HSE06 at r²SCAN's lattice predicts that the (Sn_Si + B_Si) complex in diamond cubic Si (Fd-3m, cubic) (trigonal C_3v center, charge q = -1) has a mean distance from B to 3 Si neighbours (for the defect's B, 64-site cell, one k-point) of 2.058 Å.